Computed values

compound  system  functional  remark  result
amorphous InGaZnO4  O atom (bonded to 1 In and 2 Ga at 1.83 to 2.17 Å), defect-free, quenched sample 7  r2SCAN with semicore states  such values missed their lab check; a learned potential made the glass  quadrupole coupling C_Q of ¹⁷O 4.77 MHz
amorphous mixed oxide of indium, gallium and zinc in the atomic proportions 3:1:2  O atom (bonded to 1 In, 1 Ga and 1 Zn at 1.81 to 2.22 Å), melt-quench model no. 5, without defects  LAK on r2SCAN geometries  such values missed their lab check; a learned potential made the glass; the sign means little, as η is near 1  quadrupole coupling C_Q of ¹⁷O -3.26 MHz
amorphous mixed oxide of indium, gallium and zinc in the atomic proportions 5:1:3  O atom (bonded to 2 In and 2 Zn; 3.83 Å from the defect) at interstitial H (charge +1; as a hydroxyl; nearest metals Zn at 2.3 Å, In at 2.6 Å, In at 2.7 Å, In at 2.8 Å and In at 2.9 Å)  LAK on r2SCAN geometries  such values missed their lab check; a learned potential made the glass  quadrupole coupling C_Q of ¹⁷O 2.67 MHz
amorphous mixed oxide of indium, gallium and zinc in the atomic proportions 10:1:1  O atom (bonded to 4 In; 3.51 Å from the defect) at interstitial H (charge +1; as a hydroxyl; nearest metals Zn at 2.2 Å, In at 2.5 Å, In at 2.6 Å, In at 2.7 Å and In at 2.9 Å)  LAK on r2SCAN geometries  such values missed their lab check; a learned potential made the glass  quadrupole coupling C_Q of ¹⁷O 0.82 MHz
In₂O₃ (amorphous)  O atom (bonded to 4 In; 3.37 Å from the defect) at an O vacancy holding one H (charge +1; as H on metal; the missing O was bonded to 3 In; nearest metals In at 2.2 Å, In at 2.2 Å, In at 2.3 Å, In at 3.8 Å and In at 3.8 Å)  r²SCAN  such values missed their lab check; a learned potential made the glass  quadrupole coupling C_Q of ¹⁷O 2.13 MHz; field-gradient asymmetry η 0.57
amorphous mixed oxide of indium, gallium and zinc in the atomic proportions 2:1:2  O atom (bonded to 1 In, 1 Ga and 1 Zn at 1.81 to 2.15 Å), melt-quench model no. 3, without defects  r²SCAN  such values missed their lab check; a learned potential made the glass  quadrupole coupling C_Q of ¹⁷O 5.13 MHz; field-gradient asymmetry η 0.42
a-In-Ga-O (cation ratio In:Ga = 1:2)  O atom (bonded to 3 Ga at 1.85 to 1.95 Å), melt-quench model no. 2, without defects  r²SCAN  such values missed their lab check; a learned potential made the glass  quadrupole coupling C_Q of ¹⁷O 4.17 MHz; field-gradient asymmetry η 0.44
a-In-Zn-O (cation ratio In:Zn = 1:1)  O atom (bonded to 1 In and 3 Zn at 1.97 to 2.21 Å), melt-quench model no. 3, without defects  r²SCAN  such values missed their lab check; a learned potential made the glass  quadrupole coupling C_Q of ¹⁷O -1.70 MHz; field-gradient asymmetry η 0.78